Al(CH3CH(CH2)CH3)Cl2* on Al-terminated RuAl(100)
functional: rev-vdW-DF2
adsorption zero-point energy difference, adsorbed minus free state: 0 eV
net charge of the adsorbed species by Bader analysis: -0.47 e
work function shift on adsorption at 1 adsorbate per 1.07 nm²: 0.52 eV
maximum harmonic vibrational wavenumber of the adsorbate: 2991 1/cm

HF/C49-TiSi2(021) (Si-terminated, a < c < b)
functional: rev-vdW-DF2
adsorption zero-point energy difference, adsorbed minus free state: 0.03 eV
net charge of the adsorbed species by Bader analysis: -0.11 e
work function shift on adsorption at 1 adsorbate per 1.36 nm²: 0.30 eV
maximum harmonic vibrational wavenumber of the adsorbate: 3348 1/cm